[PET-OMAD-S (machine-learned potential)] rhombohedral LaNa3S3 (space group No. 148) (remark: without LO-TO splitting): highest optical phonon frequency at Γ = 262 cm⁻¹
[SevenNet-0 (machine-learned potential)] TiCo2PtSi4 (space group Pm) (remark: without LO-TO splitting): highest optical phonon frequency at Γ = 406 cm⁻¹
[PET-OMat-S (machine-learned potential)] orthorhombic Na2SnI4 (space group No. 65) (remark: without LO-TO splitting): highest optical phonon frequency at Γ = 153 cm⁻¹
[PET-OMat-S (machine-learned potential)] orthorhombic BaSr4La (space group No. 38) (remark: without LO-TO splitting): highest optical phonon frequency at Γ = 95 cm⁻¹
[SevenNet-0 (machine-learned potential)] monoclinic Sr2ZrSnO6 (space group No. 14) (remark: without LO-TO splitting): highest optical phonon frequency at Γ = 723 cm⁻¹
[HSE06] orthorhombic ZrW2C2 (space group No. 71) (remark: without LO-TO splitting): highest optical phonon frequency at Γ = 702 cm⁻¹
[rVV10] triclinic BiSb3P4O4 (space group No. 1) (remark: without LO-TO splitting): highest optical phonon frequency at Γ = 982 cm⁻¹
[SevenNet-l3i5+D3(BJ) (machine-learned potential)] orthorhombic MgHgZnTe3 (space group No. 44) (remark: without LO-TO splitting): highest optical phonon frequency at Γ = 259 cm⁻¹
[SevenNet-l3i5 (machine-learned potential)] IrNi4 (space group I4/mmm) (remark: without LO-TO splitting): highest optical phonon frequency at Γ = 260 cm⁻¹
[PBEsol] tetragonal MnCo3Pt2Ni2 (space group No. 115) (remark: without LO-TO splitting): highest optical phonon frequency at Γ = 251 cm⁻¹
[PET-MAD-S 1.6 (machine-learned potential)] trigonal Sr4Au4AsPBi2 (space group No. 156) (remark: without LO-TO splitting): highest optical phonon frequency at Γ = 168 cm⁻¹
[PET-MAD-S 1.6 (machine-learned potential)] Cu9NTe3 (space group Pm-3m) (remark: without LO-TO splitting): highest optical phonon frequency at Γ = 201 cm⁻¹
[MACE-MPA-0 (machine-learned potential)] Mn2Pt2Ni3 (space group Cmmm) (remark: without LO-TO splitting): highest optical phonon frequency at Γ = 283 cm⁻¹
[MACE-MPA-0 (machine-learned potential)] BeHg2ZnTe4 (space group R3m) (remark: without LO-TO splitting): highest optical phonon frequency at Γ = 442 cm⁻¹
[r2SCAN+D3(BJ)-ATM] monoclinic RbNaAg2Se2 (space group No. 12) (remark: without LO-TO splitting): highest optical phonon frequency at Γ = 283 cm⁻¹
[PET-OMat-S (machine-learned potential)] tetragonal Ru3Co2NiAl2 (space group No. 123) (remark: without LO-TO splitting): highest optical phonon frequency at Γ = 332 cm⁻¹